Compound, System, Functional, Remark, Integrated s spin density within the atom's PAW sphere [electrons], α minus β p-electron population in the atom's PAW sphere [electrons], d contribution to the atomic spin moment inside the PAW sphere [electrons]
amorphous InGaZnO4 with a low mass density of 5.53 g cm⁻³, "Ga atom (neighbours O at 1.80, 1.82 and 1.85 Å; nearest metal In at 2.99 Å; 2.03 Å from the defect) at an O vacancy (charge +1; the missing O was bonded to 3 In and 1 Ga; nearest metals In at 1.7 Å, Ga at 2.0 Å, In at 2.5 Å, In at 2.5 Å and Zn at 3.3 Å)", HSE06 on r²SCAN geometries, a learned potential made the glass; this form is never the stable one in HSE06, 0.035, 0.062, 0.016